Calculated properties

compound & system & functional & remark & result \\
\hline
interstitial O in non-crystalline InGaZnO4 & peroxo site, q = 0 geometry: d(O–Ga) = 1.88 Å, d(O–Zn) = 2.07 Å, d(O′–Zn) = 2.00 and 2.22 Å, EF = EC, vs. ½O2 & DD-PBE0 & a learned potential made the glass; not checked against measurements, and a related check on crystals missed; one site in one model & E_form, charge state 0 1.17 eV \\
Ru(C2H5) adsorbed on Ru(10-15) & - & RPBE//rev-vdW-DF2 & the same calculation in rev-vdW-DF2 missed its lab check & formation energy relative to Ru(s), CH4(g) and H2(g) 1.60 eV \\
NH-precovered Mo(110) (7.1 NH per nm²) with adsorbed NH2 & slab area 1.12 × 10⁻¹⁴ cm² per cell & r²SCAN+rVV10//rev-vdW-DF2 & the same calculation in rev-vdW-DF2 missed its lab check on clean surfaces; the layer has a lower arrangement that the search missed; the search may have missed a lower arrangement of the layer & formation energy referenced to gas-phase NH3 and H2 -1.07 eV; coverage-induced change in adsorption energy from the clean surface (positive if weaker) 0.23 eV \\
Rh(CH3)F5/Rh(111) & - & rev-vdW-DF2 & this method missed its lab check; some starts fell apart, so it may be short-lived & energy of formation from Rh(s), CH4(g), HF(g) and H2(g) 2.81 eV \\